## CH3OH* → CH3* + OH* on C6H6-precovered Mo(110) (1.7 C6H6/nm²), periodic surface cell of 1.75 square nanometres
rev-vdW-DF2 results
remark: the program warned about an electronic state
C-O bond length in the transition state (breaking bond): 2.11 Å
ν‡ (magnitude of the imaginary frequency, fixed slab): 403 cm^-1
net atomic Bader charges summed over the adsorbate in the transition state: -0.48 e
zero-point energy correction to the forward activation energy: -0.16 eV

## HCHO* → CH2* + O* on Ru(0001) with 3.1 Me-amd per nm², 1.59 nm² cell, Me-amd: N,N'-dimethylacetamidinate
rev-vdW-DF2 results
C-O bond length in the transition state (breaking bond): 1.96 Å
ν‡ (magnitude of the imaginary frequency, fixed slab): 463 cm^-1
net atomic Bader charges summed over the adsorbate in the transition state: -0.98 e
zero-point energy correction to the forward activation energy: -0.01 eV